First-principles data

Calculations on Ba2TiS4 in P21/m with r2SCAN+rVV10 shifted to the HSE06 gap yield a 589 nm refractive index for polarization 30° off the c-axis of 2.42, a 589 nm refractive index along an indicatrix axis inclined at 10° to a of 2.43 and a n (E ∥ b, λ = 589 nm) of 2.44.
With r2SCAN+rVV10 shifted to the HSE06 gap, we obtain for C15H11BrN2O in P-1 a refractive index at 589 nm for light polarized at 35° to b of 1.60, a 589 nm refractive index along an indicatrix axis inclined at 50° to a of 1.98 and a 589 nm refractive index for polarization 41° off the c-axis of 2.20.
Calculations on HgNbI6 in C2/m with r2SCAN+rVV10 shifted to the HSE06 gap yield a 589 nm refractive index for polarization 51° off the c-axis of 1.39, a refractive index at 589 nm for light polarized at 19° to b of 3.08 and a 589 nm refractive index along an indicatrix axis inclined at 34° to a of 3.44.
Calculations on LiPbBiCl6 in P-31c with r2SCAN shifted to the HSE06 gap + SOC yield an ordinary index n_o at 589 nm (E ⊥ c) of 2.23 and a real part of the refractive index for E ∥ c at 589 nm of 2.21.
Calculations on La2CoRuO6 in P21/c with r2SCAN+U shifted to the HSE06 gap yield a 589 nm refractive index along an indicatrix axis inclined at 6° to a of 2.39, a n (E ∥ b, λ = 589 nm) of 2.46 and an index of refraction at 589 nm almost perpendicular to the ab-plane of 2.51.
With r2SCAN+rVV10 shifted to the HSE06 gap, we obtain for FrTlCl2 in R-3m an ordinary index n_o at 589 nm (E ⊥ c) of 1.86 and a real part of the refractive index for E ∥ c at 589 nm of 1.84.
With r2SCAN+rVV10 shifted to the HSE06 gap, we obtain for Tl2UGeTe4 in P2/m a n (E ∥ b, λ = 589 nm) of 3.35, an index of refraction at 589 nm almost perpendicular to the ab-plane of 4.25 and a 589 nm refractive index along an indicatrix axis inclined at 9° to a of 4.44.
With r2SCAN shifted to the HSE06 gap + SOC, we obtain for TlAgCu2Br4 in I222 a real part of the refractive index for E ∥ a at 589 nm of 2.24, a n (E ∥ b, λ = 589 nm) of 2.21 and a real part of the refractive index for E ∥ c at 589 nm of 2.19.